With PET-OMAD-S (machine-learned potential), we obtain for tetragonal TiMoRu$_6$ (P4/mmm, #123) a bulk modulus B$_0$ of 272 GPa. Calculations on tetragonal MgPdZn$_2$ (I4/mmm, #139) with PBEsol yield a bulk modulus B$_0$ of 108 GPa. With PET-OMat-S (machine-learned potential), we obtain for tetragonal HfZr$_3$Zn$_2$ (P4mm, #99) a bulk modulus B$_0$ of 95 GPa. Calculations on RuAl2 (Pnma) with r2SCAN yield a bulk modulus B$_0$ of 179 GPa. Calculations on orthorhombic Na$_2$LiO$_9$ (Imm2, #44) with SevenNet-0 (machine-learned potential) (remark: doubtful: it relaxed to a cell whose proportions differ from the given one's by over 8%) yield a bulk modulus B$_0$ of 25 GPa. Calculations on L12 Cu$_3$Al with PET-OMAD-S (machine-learned potential) yield a bulk modulus B$_0$ of 137 GPa. With PBEsol, we obtain for hexagonal ZrPd$_2$Sn (P6$_3$/mmc, #194) a bulk modulus B$_0$ of 159 GPa. With PET-OMat-S (machine-learned potential), we obtain for orthorhombic Al$_5$N$_2$Sb$_3$ (Imm2, #44) a bulk modulus B$_0$ of 73 GPa. With PBEsol, we obtain for trigonal SrPtSeO$_6$ (P312, #149) a bulk modulus B$_0$ of 113 GPa. With MACE-MPA-0 (machine-learned potential), we obtain for half-Heusler HfIrAs a bulk modulus B$_0$ of 183 GPa. Calculations on trigonal Y$_3$SbTe$_2$ (P$\bar{3}$m1, #164) with PBEsol yield a bulk modulus B$_0$ of 67 GPa. Calculations on monoclinic BeCu$_2$GeSeS$_3$ (Cm, #8) with PBEsol yield a bulk modulus B$_0$ of 86 GPa. With PET-OMAD-S (machine-learned potential), we obtain for ZrWGeSi3 (P4mm) a bulk modulus B$_0$ of 157 GPa. With PBEsol, we obtain for CaPbC4N4S4 (C2) a bulk modulus B$_0$ of 30 GPa. With PBEsol, we obtain for trigonal BaRhAsO$_6$ (P312, #149) a bulk modulus B$_0$ of 105 GPa. With MACE-MPA-0 (machine-learned potential), we obtain for Zr6AlO (R-3) a bulk modulus B$_0$ of 100 GPa.